Computed values

Crystal & Space group & System & Theory & Remark & Highest zone-center phonon [cm-1] \\
\hline
Ga2AlN3 & I-4m2 & - & r²SCAN & without LO-TO splitting & 755 \\
Al$_{3}$Ga$_{2}$P$_{2}$Sb$_{3}$ & R3m & external pressure of 3 GPa & HSE06 & without LO-TO splitting & 402 \\
Sc$_{2}$InAlN$_{4}$ (scandium indium aluminum nitride) & Cmmm & - & PET-OMAD-S (machine-learned potential) & without LO-TO splitting & 646 \\
CsAg$_{2}$RhF$_{6}$ (cesium silver rhodium fluoride) & R$\bar{3}$ & - & PBEsol & without LO-TO splitting & 499 \\
magnesium carbodiimide & R$\bar{3}$m & ε_[0001] = +1%, uniaxial & PBEsol & without LO-TO splitting & 2136 \\
Fe3Ge & Pm-3m & +0.8% biaxial strain in the (001) plane & r²SCAN & without LO-TO splitting & 299 \\
chalcopyrite ZnSnAs2 & I-42d & - & r²SCAN & without LO-TO splitting & 236 \\
GaInB$_{2}$As$_{4}$ & Amm2 & - & PBEsol & without LO-TO splitting & 589 \\
Co-Pt-Ni compound Co$_{2}$PtNi & I4/mmm & -3% equibiaxial strain in (100) & r²SCAN & without LO-TO splitting & 261 \\
Sr4ZnIn & P4/mmm & -1.2% uniaxial strain along [001] & HSE06 & without LO-TO splitting & 114 \\
InGaAl2P4 & Cm & -3% biaxial strain in the (001) plane & r²SCAN & without LO-TO splitting & 468 \\
Hg$_{4}$SSe$_{3}$ & R3m & - & Stillinger-Weber (force field) & without LO-TO splitting & 335 \\